amorphous SiO2 with a surface OH density of 4.1 nm⁻², C atom (in C4H10AlO; bonded to 3 H and Al) of the adsorbed product of the step O-H* + AlMe2(OiPr) → O-AlMe(OiPr)* + CH4, surface concentration Γ = 0.69 nm⁻²; r²SCAN ΔSCF on r²SCAN+rVV10 geometries (remark: its lab check passed, but had no case like this; one small patch, and a learned potential made the glass; the surface is metastable, as it has a lower form; the product may have lower forms); E_B(C 1s) (adsorbate-free surface E_vac = 0, calibrated to one experimental line): 289.12 eV